{"compound": "α-cristobalite SiO2(101) with 4.9 single silanols per nm²", "system": "reaction O-[C3H9Si]* + MoCl5 → O-MoCl4* + [C3H9Si]Cl at a full inhibitor layer of (dimethylamino)trimethylsilane (bound by SiMe3(NMe2) + H* → SiC3H9* + C2H7N; 2.5 per nm²), 1.63 nm² cell", "method": "optB88-vdW//r²SCAN+rVV10", "remark": "not checked against measurements", "reaction energy to the adsorbed products, relative to the separated reactants [eV]": 0.08, "net reaction energy with reactants and products at infinite separation [eV]": 0.01}
{"compound": "clean (100)-oriented TiN surface", "system": "reaction C4H11O3Si* + H2 → Si(nBu)(OH)3 + H* at a full inhibitor layer of butyltrihydroxysilane (bound by Si(nBu)(OH)3 → SiC4H11O3* + ½ H2; 5.6 per nm²), A = 1.78 nm² per cell", "method": "r²SCAN+rVV10", "H–O separation at the saddle point for the bond that forms [angstrom]": 1.02, "H-H distance at the transition state, for a bond that the reaction breaks [angstrom]": 1.23, "shorter of the two scissile oxygen–titanium bond distances at the transition state [angstrom]": 2.14, "longer of the two scissile O–Ti bond lengths in the TS geometry [angstrom]": 2.16, "minimum possible magnitude of the transition state's imaginary frequency [1/cm]": 290, "zero-point energy difference between the transition state and the separated reactants [eV]": 0.16}
{"compound": "Mo (110), bare", "system": "reaction [C4H9S]* + InCp → C5H5* + [C4H9S]In (InCp = (cyclopentadienyl)indium) at a full inhibitor layer of butanethiol (bound by BuSH → C4H9S* + ½ H2; 5.9 per nm²), 1.54 nm² supercell, gas pressure 10 Pa", "method": "transition-state theory on r²SCAN+rVV10", "remark": "not checked against measurements; a higher saddle may lie on the way; an unconfirmed saddle; the separated products may be too high; with estimated vibrations", "log10 of the net turnover frequency in s⁻¹ at 150 °C, neglecting competing reactions": -23.9, "log10 of the net turnover frequency in s⁻¹ at 250 °C, neglecting competing reactions": -19.4, "log10 of the net turnover frequency in s⁻¹ at 350 °C, neglecting competing reactions": -16.3}
{"compound": "disordered RuO2 layer on Ru(0001), with 3.8 OH per nm² (a model of ruthenium's native oxide)", "system": "reaction O-H* + Ru(tmm)(CO)3 → O-Ru(CO)3(tmm·H)* (Ru(tmm)(CO)3 = tricarbonyl(trimethylenemethane)ruthenium) at a full inhibitor layer of acetylacetone (enol) (bound by Hacac + OH* → C5H7O2* + H2O; 2.5 per nm²), 1.57 nm² cell, gas at 10 Pa", "method": "transition-state theory on r²SCAN+rVV10", "remark": "not checked against measurements; one patch of a glass that a learned potential made; with estimated vibrations", "log10(A / s⁻¹) for the reaction from the adsorbed state at 250 °C": 12.4, "log10(k/s⁻¹) from the adsorbed state at 250 °C": -5.3}